## InGa2BAs4 (Pm, no. 6), (001) plane strained biaxially by +1.2%
GFN1-xTB (tight binding) results
E(ε) − E(0): 2.407 meV atom⁻¹
average of the two in-plane principal stresses (tension taken as positive): 1.508 GPa

## ZnSnO3 (zinc metastannate) (C2/m, no. 12), +3.6% [010] uniaxial strain
MACE-MPA-0+D3(BJ) (machine-learned potential) results
E(ε) − E(0): 9.444 meV atom⁻¹
uniaxial stress (tension positive): 6.705 GPa

## Co3Pd2Ni3 (Pm), +1% biaxial strain in the (001) plane
MACE-MPA-0 (machine-learned potential) results
E(ε) − E(0): 2.695 meV atom⁻¹
average of the two in-plane principal stresses (tension taken as positive): 3.429 GPa

## GaMg6LiO8 (P4/mmm, no. 123), +1% [110] uniaxial strain
CHGNet 0.3.0 (machine-learned potential) results
E(ε) − E(0): 0.539 meV atom⁻¹
uniaxial stress (tension positive): 1.803 GPa

## ordered CdSe0.375Te0.625 (Pm, no. 6), -2.4% [010] uniaxial strain
bond-order (force field) results
E(ε) − E(0): 2.516 meV atom⁻¹
uniaxial stress (tension positive): -1.023 GPa

## ZnSiN2 (zinc silicon nitride) (R3m, no. 160), (0001) plane strained biaxially by +1.6%
PBE+D3(BJ) results
E(ε) − E(0): 6.317 meV atom⁻¹
average of the two in-plane principal stresses (tension taken as positive): 6.052 GPa

## Zn2Mg5O7 (C2/m, no. 12), uniaxial ε_[010] = +4.5%, ε⊥ = 0
MACE-MPA-0+D3(BJ) (machine-learned potential) results
E(ε) − E(0): 14.14 meV atom⁻¹
uniaxial stress (tension positive): 9.655 GPa

## zinc-blende AlP (F-43m), -1.2% biaxial strain in the (110) plane
PET-MAD-S 1.6 (machine-learned potential) results
E(ε) − E(0): 3.288 meV atom⁻¹
average of the two in-plane principal stresses (tension taken as positive): -2.141 GPa

## HfSeTe, sheet, +2.4% biaxial strain in its plane
r2SCAN results
E(ε) − E(0): 10.93 meV atom⁻¹
average in-plane stress σ2D (+ tensile, − compressive): 1.755 N/m

## GeBi4Te7 (P-3m1), -1.5% biaxial strain in the (0001) plane
rev-vdW-DF2 results
E(ε) − E(0): 3.146 meV atom⁻¹
average of the two in-plane principal stresses (tension taken as positive): -1.000 GPa

## ordered Ge0.5Si0.5O2 (P21/c, no. 14), +1.5% [001] uniaxial strain
PET-OMAD-S (machine-learned potential) results
E(ε) − E(0): 1.909 meV atom⁻¹
uniaxial stress (tension positive): 4.771 GPa

## WTi4C5 (R-3m, no. 166), +2% [0001] uniaxial strain
GFN1-xTB (tight binding) results
E(ε) − E(0): 4.006 meV atom⁻¹
uniaxial stress (tension positive): 6.530 GPa